Crystal & System & Theory & Remark & Result \\
\hline
OH-terminated amorphous HfO$_2$ (6.7 OH nm⁻²) & reaction O-H* + GaMe3 → O-GaMe2* + CH4 (GaMe3 = trimethylgallium) at a full inhibitor layer of (dimethylamino)trimethylsilane (bound by SiMe3(NMe2) + H* → SiC3H9* + C2H7N; 2.5 per nm²), less one molecule per cell,, 1.19 nm² supercell & r²SCAN+rVV10 & one patch of a glass that a learned potential made & q$_B$(reacting Ga, TS) from Bader charge analysis 1.48 e; q$_B$(reacting C, TS) from Bader charge analysis -0.49 e \\
clean W(110) & reaction [C6H5N]H* + Mo(NMe2)4 → [C6H5N]Mo(NMe2)3* + HNMe2 (Mo(NMe2)4 = tetrakis(dimethylamido)molybdenum) at a full inhibitor layer of aniline (bound by aniline → C6H6N* + ½ H2; 2.7 per nm²), less one molecule per cell,, 1.48 nm² surface unit cell, gas-phase pressure of 10 Pa & transition-state theory on r²SCAN+rVV10 & not checked against measurements; its electronic state is in doubt; with estimated vibrations & log10 A (s⁻¹), reaction from the adsorbed state, 250 °C 8.6; log10 of the forward rate constant from the adsorbed state (s⁻¹) at 250 °C 0.0 \\